| compound | system | functional | remark | result |
|---|---|---|---|---|
| HfO2/nitrided SiO2/Si(001) | Si dangling bond (backed by two Si and one O) with added F (charge 0; 0.2 Å into the amorphous SiO2 from the Si/SiO2 interface at the channel's lower face; nearest its centre are F at 0.8 Å, Si at 0.8 Å and O at 2.0 Å) in a stack | PBEsol on HSE06 geometries | atoms' shifts narrowly missed their lab check; one small model of the interface | initial-state Si 2p binding-energy shift caused by the defect (one atom 3.8 Å from the defect's centre) 0.04 eV; initial-state Si 2p binding-energy shift caused by the defect (one atom 3.9 Å from the defect's centre) 0.03 eV; initial-state O 1s binding-energy shift caused by the defect (one atom 4.0 Å from the defect's centre) 0.00 eV; initial-state Si 2p binding-energy shift caused by the defect (one atom 4.0 Å from the defect's centre) -0.03 eV; initial-state O 1s binding-energy shift caused by the defect (one atom 4.1 Å from the defect's centre) -0.05 eV; initial-state Si 2p binding-energy shift caused by the defect (mean over 4 atoms 4.3 Å from the defect's centre) 0.01 eV |
| SiO2 on 4H-SiC(1-100) | O vacancy (charge +1; spin moment 1 μB; 4.6 Å into the amorphous SiO2 from the interface; nearest its centre are Si at 2.1 Å, O at 2.7 Å and O at 2.8 Å) in a stack | PBEsol on HSE06 geometries | atoms' shifts narrowly missed their lab check; one small model of the interface; atoms move off their sites | initial-state Si 2p binding-energy shift caused by the defect (one atom 3.4 Å from the defect's centre) 0.19 eV; initial-state O 1s binding-energy shift caused by the defect (one atom 3.5 Å from the defect's centre) 0.15 eV; initial-state Si 2p binding-energy shift caused by the defect (one atom 3.5 Å from the defect's centre) 0.45 eV; initial-state O 1s binding-energy shift caused by the defect (one atom 3.6 Å from the defect's centre) 0.44 eV; initial-state O 1s binding-energy shift caused by the defect (one atom 3.7 Å from the defect's centre, the lower in value of 2 sorts there) 0.24 eV; initial-state O 1s binding-energy shift caused by the defect (one atom 3.7 Å from the defect's centre, the higher in value of 2 sorts there) 0.58 eV |
| N-incorporated SiO2 on Si(001) | Si dangling bond (backed by three Si) with added OH (charge 0; 0.1 Å into the Si from the interface; nearest its centre are O at 0.4 Å, H at 1.1 Å and Si at 1.3 Å) in a stack | PBEsol on HSE06 geometries | atoms' shifts narrowly missed their lab check; one small model of the interface | initial-state Si 2p binding-energy shift caused by the defect (one atom 1.3 Å from the defect's centre) 0.47 eV; initial-state O 1s binding-energy shift caused by the defect (one atom 2.8 Å from the defect's centre) 0.41 eV; initial-state Si 2p binding-energy shift caused by the defect (one atom 3.1 Å from the defect's centre, the lower in value of 2 sorts there) -0.13 eV; initial-state Si 2p binding-energy shift caused by the defect (one atom 3.1 Å from the defect's centre, the higher in value of 2 sorts there) -0.04 eV; initial-state O 1s binding-energy shift caused by the defect (one atom 3.1 Å from the defect's centre) 0.12 eV; initial-state Si 2p binding-energy shift caused by the defect (one atom 3.2 Å from the defect's centre) -0.09 eV |